DFT results

| formula | space group | case | method | electron work function [eV] |
|---|---|---|---|---|
| (001) Sc2 Si4 Ti3 surface | P2₁/c | - | r2SCAN | 3.7 |
| (021) Ni2 P1 Pd1 surface | Cmcm | no spin | r2SCAN | 4.8 |
| (101) Ag2 Ba1 In5 surface | Immm | - | r2SCAN | 3.4 |
| (101) N4 Y3 Zr2 surface | C2/m | - | r2SCAN | 2.3 |